First-principles data

formula  symmetry  system  functional  remark  defect formation enthalpy ΔH_f [eV]
LiMgFeO3  C2, no. 5  neutral V_Li, 36-atom simulation cell, with respect to the elemental phases  r2SCAN  -  3.95
Cd7Se6Te  R3m  neutral Se vacancy (site 6 of 6), 42-atom cell, from the pure elements  PET-OMat-S+D3(BJ) (machine-learned potential)  -  2.66
Sr2Au3Bi  Fmmm, no. 69  neutral V_Bi, 36-atom simulation cell, with respect to the elemental phases  r2SCAN  -  1.86
Y8AuGe5  I-4, no. 82  neutral V_Y (next to 1 Au and 2 Ge), 28-atom simulation cell, with respect to the elemental phases  r2SCAN+SOC  doubtful: it includes the strain energy of another functional's geometry  2.78
HfZr2MoN4  P3m1, no. 156  neutral V_Hf, 32-atom simulation cell, with respect to the elemental phases  r2SCAN+SOC  doubtful: it includes the strain energy of another functional's geometry  1.78
AuCu3  Pmmm, no. 47  neutral V_Au, 32-atom host supercell, Au-rich regime  vdW-DF-C09  doubtful: it includes the strain energy of another functional's geometry  1.75
Ca2Zn2As3  P-1, no. 2  neutral V_Ca (6-fold site), 28-atom simulation cell, with respect to the elemental phases  optB88-vdW  doubtful: it includes the strain energy of another functional's geometry  3.55
CsRbTeSe  P3m1, no. 156  neutral Te_i, 36-atom simulation cell, with respect to the elemental phases  AM05  doubtful: it includes the strain energy of another functional's geometry  0.78
Sr2AuIn7  P4mm  neutral N interstitial, 30-atom cell, from the pure elements  PBEsol  -  0.64
La2Pd4InAl3  C222, no. 21  neutral Al_La, 30-atom simulation cell, with respect to the elemental phases  r2SCAN  doubtful  2.89
HfZnGa6  P4/mmm, no. 123  neutral V_Hf, 32-atom simulation cell, with respect to the elemental phases  PET-OMat-S (machine-learned potential)  -  1.41
MgCd2S3  P3m1, no. 156  neutral V_S (next to 4 Cd), 24-atom simulation cell, with respect to the elemental phases  PBEsol  -  2.76